DFT results

RuAu2Zn5 (space group #139); DFT (r2SCAN) (remark: metallic, and in good metals electrons carry most of the heat); bulk over shear modulus: 2.95; longitudinal sound speed: 4.16 km/s; transverse sound speed: 2.01 km/s; mean sound speed: 2.26 km/s; Debye temperature: 275 K; minimum lattice thermal conductivity: 0.76 W/(m K)
LiCu2UCl8 (space group #2); r2SCAN+U; nearest neighbours (Cu–Cl): 2.25 Å; nearest neighbours (Li–Cl): 2.53 Å; nearest neighbours (U–Cl): 2.58 Å
C12H44Cl12In2N6O4 (space group P-1); r2SCAN+rVV10; mean Bader charge (N): -1.11 e; mean Bader charge (H): 0.30 e; mean Bader charge (In): 1.75 e; mean Bader charge (C): 0.27 e; mean Bader charge (O): -1.23 e; mean Bader charge (Cl): -0.69 e
TbCrTeO6 (space group P-31c); r2SCAN+U; hole mass (in the ab plane): 4.2 m_e; hole mass (along c): 6.0 m_e
Mg2PdAu (space group #225); DFT (r2SCAN); nearest neighbours (Mg–Au): 2.78 Å; nearest neighbours (Mg–Pd): 2.78 Å
Cu5AgAl2 (space group #55); DFT (r2SCAN); absorption of a small sphere in water (400 to 700 nm): 24 μm²/μm³; absorption of a small sphere in water (700 to 1350 nm): 0.86 μm²/μm³
Th2Re2Si2C (space group #12); DFT (r2SCAN); resistivity times mean free path along worst axis: 73.2 ×10⁻¹⁶ Ω m²
Sr3Ta2O2N4 (space group #139); DFT (r2SCAN); colour CIELAB (L*): 55; colour CIELAB (a*): 2; colour CIELAB (b*): -6; colour CIELAB (C*): 7
CaGaSb (space group #63); r2SCAN+rVV10; volume: 27.1 Å³/atom
GeSi (space group #51); DFT (r2SCAN); mean Bader charge (Ge): -0.18 e; mean Bader charge (Si): 0.18 e
RbTl2CdCl5 (space group #71); r2SCAN+rVV10; field gradient Vzz (Rb): 2.00 ×10²¹ V/m²; field gradient's asymmetry (Rb): 0.77; quadrupole coupling size (Rb): 6.46 MHz; highest NQR line (Rb): 3.53 MHz; field gradient Vzz (Tl): -7.47 ×10²¹ V/m²; field gradient's asymmetry (Tl): 0.27
1T'-TaTe2; r2SCAN+rVV10; interband ε2 (3 eV): 9.2; interband ε2 (5 eV): 11